Computed values

Within DFT-PBEsol, strontium titanate [#11] (+3% [001] uniaxial strain, lateral dimensions fixed) is found to have an ε(0) of 10.4. In experiments on unstrained SrTiO3 (Pm-3m), the static permittivity is 320 (ceramic, at 50 Hz, zero-bias value, Schering bridge).
Within DFT-PBEsol, ordered CuAl0.5Ga0.5Cl4 [#5] is found to have an ε(0) of 4.8.
Within DFT-PBEsol, half-Heusler TaIrSn is found to have an ε(0) of 26.8.
Within DFT-r2SCAN, ordered Cd0.5Zn0.5S0.75Se0.25 [#160] is found to have an ε(0) of 9.3.
RbLiMgO2 [#12] was studied in DFT-r2SCAN, where its ε(0) equals 9.2.
Li2SiSe3 [#9] was studied in DFT-r2SCAN, where its ε(0) equals 7.2.
Cd2Sc3InO8 [#166] was studied in DFT-r2SCAN, where its ε(0) equals 13.9.
Within DFT-r2SCAN, SrK2SiS3Se [#1] is found to have an ε(0) of 8.7.
Within DFT-PBEsol, CdV2O6 [Amm2] is found to have an ε(0) of 13.9.
MgCdS2 [C2/m] was studied in DFT-PBEsol, where its ε(0) equals 9.0.
Na3CuCl4 [#121] was studied in DFT-r2SCAN, where its ε(0) equals 4.1.
pyrite-type zinc peroxide (-0.5% biaxial strain parallel to (110)) was studied in DFT-PBEsol, where its ε(0) equals 10.4.
Within DFT-PBEsol, orthorhombic calcium metagermanate perovskite (-2.25% biaxial strain parallel to (100)) is found to have an ε(0) of 16.7. As measured, CaGeO3 (perovskite, Pnma) has a static permittivity of 25 (approximate, decompressed high-pressure phase, infrared reflectivity).
Within DFT-PBEsol, K4ZnSb2 [#166] (remark: doubtful) is found to have an ε(0) of 8.7.
MgCu2HfTe4 [#121] was studied in DFT-r2SCAN (remark: doubtful), where its ε(0) equals 10.8.
Within DFT-PBEsol, CdZn3S3Se [Pmm2] is found to have an ε(0) of 9.7.
Within DFT-r2SCAN, K2HSeI [#11] is found to have an ε(0) of 5.4.
InGa5N6 [P31m] was studied in r2SCAN+D3(BJ), where its ε(0) equals 10.3.
Within r2SCAN+D3(BJ), NaScBi2O6 [#146] (remark: doubtful) is found to have an ε(0) of 21.3.
Within DFT-r2SCAN, NaSr2InI2Br4 [#1] is found to have an ε(0) of 9.4.
K3BO3 [P63/m] was studied in DFT-r2SCAN, where its ε(0) equals 3.9.
Within DFT-r2SCAN, NaAlTe2 [I4/mcm] is found to have an ε(0) of 16.2.
Within DFT-PBEsol, ScSn2TaO6 [#38] is found to have an ε(0) of 39.3.
Within DFT-PBEsol, CsBe4P3 [P4/mmm] (remark: doubtful) is found to have an ε(0) of 15.4.
Within DFT-PBEsol, RbNa2SbO4 [#121] (under biaxial strain of +3% in the (001) plane, other dimensions fixed) is found to have an ε(0) of 7.8.
Cs2LiInCl6 [P-3m1] was studied in DFT-PBEsol, where its ε(0) equals 8.9.
ordered In0.2Al0.8Sb [#82] (at the lattice parameters of GaAl4Sb5) was studied in DFT-PBEsol, where its ε(0) equals 13.7.
Within DFT-r2SCAN, Li3MoO3F3 [#146] (P = 6 GPa) is found to have an ε(0) of 8.4.
K2SrSnS4 [#121] (-4.5% biaxial strain parallel to (001)) was studied in DFT-r2SCAN, where its ε(0) equals 9.0.
Li2CdSiSe2Te2 [#42] was studied in DFT-r2SCAN, where its ε(0) equals 8.9.
Within DFT-r2SCAN, Hf3GeO8 [I-42m] is found to have an ε(0) of 22.2.
barium hafnium sulfide [#167] was studied in DFT-PBEsol (remark: doubtful), where its ε(0) equals 66.1.